Simulation summary

With transition-state theory on HSE06-D3(BJ)//r2SCAN+rVV10, we obtain for the reaction Si3H8(g) + H* → SiH3* + Si2H6(g) (exchange with a surface group; the molecule's Si atom gives one of its own H atoms to the leaving group, and takes the surface's) at a surface Si atom on Si0.5Ge0.5(001)-2×1 with H surface coverage, in-plane lattice constant fixed to that of Si (ε = −2.0%) (surface cell area 2.36 nm²) (remark: not checked against measurements; a higher saddle may lie on the way; one random arrangement of the alloy) a lg(k/s⁻¹), adsorbed state → TS, at 800 °C of 3.4 and a lg(k/s⁻¹), adsorbed state → TS, at 1000 °C of 4.9.
With PBE0-D3(BJ)/SMD//B3LYP-D4, we obtain for the aqueous cleavage of the In-P bond of InCl2(H2O)-PH2 (a cluster model of InP) by OH⁻ (3 further explicit waters, etchant at 1 mol/L, hydrolysis) (remark: this method missed its lab check; the change with temperature is unreliable; the metal has fewer neighbors than in many solids, so may react far more easily than its film; the metal may hold too few waters; ωB97M-V's barriers on metals are below measured ones) a log10 of the Eyring rate constant per bond (s⁻¹) at 80 °C and 1 M etchant of -1.4.
With LDA, we obtain for tetragonal (P42/nmc) ZrO2 with La on 12.5% of the cation sites and compensating vacancies on 3.12% of the O sites, with the dopants filling adjacent cation planes in turn, normal to the polar phase's a axis (stress-free, Zr28La4O62 cell) (remark: not checked against measurements; the tetragonal cell is distorted, and is tetragonal only on average; the cell is held, and may deform if free) a one third of the trace of the optical dielectric tensor of 5.43.
Calculations on substitutional Pt on the Si site in β-trisilicon tetranitride (μ_tot(q = -3) = 1 μB, μ_tot(q = -4) = 0 μB) with DD-r2SCAN + one-dimensional multiphonon theory with HSE06 coupling (remark: an unsure charge correction; the repulsion is overstated; depends on where the coupling is taken; such values missed their lab check badly, and real capture can be far faster) yield a direct multiphonon electron capture cross-section at 300 K, charge state -3 of 1.4e-24 cm².
With r2SCAN, we obtain for Ti3Rh2In3 (P-62m) a cell length a of 7.284 Å and a c of 3.063 Å.
Calculations on CH3CH(CH2)CH3* → CH3C(CH2)CH3* + H* on Al/Rh-terminated RhAl(110) with harmonic transition-state theory on r2SCAN+rVV10//rev-vdW-DF2 (remark: the same calculation in rev-vdW-DF2 missed its lab check on barriers) yield a log10 of the rate constant of the forward reaction in s⁻¹ at 200 °C of 9.3, a log10 of the rate constant of the forward reaction in s⁻¹ at 300 °C of 9.9, a log10 of the rate constant of the forward reaction in s⁻¹ at 400 °C of 10.3 and a 300 °C reverse rate constant per site at unit coverages, log10(k/s⁻¹) of 4.6.
Calculations on NF3(ads) on clean Rh(111) (adsorbed as the whole molecule, 1.01 per square nanometre) with r2SCAN+rVV10 (remark: this method missed its lab check; at best metastable, as a reacted form is lower in r2SCAN+rVV10) yield an E_slab+ads − E_slab − E_ads,free of -0.61 eV.
Calculations on CrB-type nickel monoboride with RPBE + Boltzmann transport (remark: the same calculation in r2SCAN missed its lab check) yield a phonon-limited electrical resistivity along a at 295 K of 13.4 μΩ cm, an electrical resistivity due to phonon scattering at 295 K, current along b of 10.7 μΩ cm, a c-axis phonon-limited resistivity at 295 K of 9.46 μΩ cm and an average electrical resistivity over crystal directions at 295 K, phonon scattering only of 11.0 μΩ cm.